formula; space group; case; method; remark; result
Nb; Im-3m; gold replacing niobium at the pure screw (1/2)⟨111⟩ dislocation, b = 1/2⟨111⟩, line direction ⟨111⟩, defect spacing of 8.5 Å along the line; DFT-PBEsol; -; "nearest-neighbor distance of Au at the dislocation core 2.81 Å; Löwdin atomic charge of Au at the dislocation core 0.65 e; distance from the dislocation core center to the most stable site 8.9 Å; excess Voronoi volume of the lowest-energy site, evaluated in the undecorated dislocation core -0.6 %"
non-crystalline Al3O3N; -; reaction Al-N + H2 → Al-H + H-N of one molecule with one Al-N bond, at one 2.04 Å bond picked for a low transition state, with the attacked Al bonded to 1 O and 3 N, and the leaving N to 4 Al at angles of 107°, 110° and 112° to the bond, in the product; r2SCAN+rVV10; a learned potential made the glass; "interatomic distance from the attacked Al center to the leaving-group N 3.36 Å; Al(attacked)–H(attacking, from the molecule) distance 1.60 Å; attacking hydrogen–transferred hydrogen separation 3.26 Å; N(leaving)–H(transferred) distance 1.02 Å"
C diffusion toward the bulk at the Mo(100) surface; -; 1.3 C atoms/nm², from the lowest-energy site within 2.15 Å below the surface to the lowest-energy site at a depth of 2.15–4.3 Å; RPBE on rescaled rev-vdW-DF2 geometries; the same calculation in rev-vdW-DF2 missed its lab check; overall classical barrier height (ZPE excluded) 1.98 eV
amorphous In-Ga-Zn oxide (In:Ga:Zn = 2:1:2); -; "O atom (bonded to 2 Ga and 1 Zn; 3.81 Å from the defect) at an O vacancy holding one H (charge +1; as H on metal; the missing O was bonded to 2 In and 1 Zn; nearest metals In at 2.1 Å, Zn at 2.5 Å, Zn at 2.6 Å, In at 2.7 Å and Zn at 3.2 Å)"; HSE06 on r2SCAN geometries; "such values missed their lab check; a learned potential made the glass; the sign means little, as η is near 1"; ¹⁷O quadrupolar coupling constant C_Q 5.20 MHz